Computed values

TaAsTe (0 0 1) (Immm) (thickness t = 19.3 Å) was studied in PBEsol, where its specific surface energy equals 1.26 J/m2. Within mBEEF, HfWSi (1 0 0) (Pnma) (thickness t = 13.8 Å) (remark: doubtful: it includes the strain energy of another functional's geometry) is found to have a specific surface energy of 3.15 J/m2. MnFe$_2$PdNi$_2$ (1 1 0) (P4/mmm) (thickness t = 5.5 Å) was studied in PBEsol, where its specific surface energy equals 2.27 J/m2. Pd$_6$AuIn$_8$ (10$\bar{1}$1) (R$\bar{3}$) (thickness t = 12.5 Å) was studied in rev-vdW-DF2 (remark: doubtful: it includes the strain energy of another functional's geometry), where its specific surface energy equals 1.10 J/m2.